With rev-vdW-DF2, we obtain for a vacancy on the W sublattice paired with a neighbouring H adatom in free-standing monolayer 2H-WSe2 a most stable charge with Fermi level in mid gap of 0.00 e.

Calculations on substitutional O on the S sublattice next to an adjacent V_S in the same S sublayer of unsupported monolayer 2H-MoS2 with rev-vdW-DF2 yield a most stable charge with Fermi level in mid gap of 0.00 e.

With r2SCAN+rVV10, we obtain for vanadium on W's site beside an adatom of H in free-standing monolayer 2H-WS2 a most stable charge with Fermi level in mid gap of 0.00 e.

Calculations on an adatom of O on free-standing monolayer 2H-MoSe2 with dielectric-dependent range-separated hybrid r2SCAN (remark: a charge is only barely stable) yield a most stable charge with Fermi level in mid gap of 0.00 e, a highest stable charge of 0.00 e and a lowest stable charge of -1 e.

Calculations on substitutional Mo on the Te sublattice next to an adjacent V_Te in the same Te sublayer of unsupported monolayer 2H-MoTe2 with r2SCAN+rVV10 yield a most stable charge with Fermi level in mid gap of 0.00 e.

With dielectric-dependent range-separated hybrid r2SCAN, we obtain for Sb adatom on freestanding monolayer 1T-SnS2 (remark: a further charge may be stable) a most stable charge with Fermi level in mid gap of 1 e, a highest stable charge of 2 e and a lowest stable charge of -1 e.

Calculations on H adatom on freestanding monolayer 1T-ZrSe2 with dielectric-dependent range-separated hybrid r2SCAN yield a most stable charge with Fermi level in mid gap of 1 e, a highest stable charge of 1 e and a lowest stable charge of -1 e.

Calculations on Al_ad on free-standing ML h-BN with rev-vdW-DF2 yield a most stable charge with Fermi level in mid gap of 0.00 e.

Calculations on Ru on Hf's site in free-standing monolayer 1T-HfS2 with r2SCAN+rVV10 yield a most stable charge with Fermi level in mid gap of -1 e.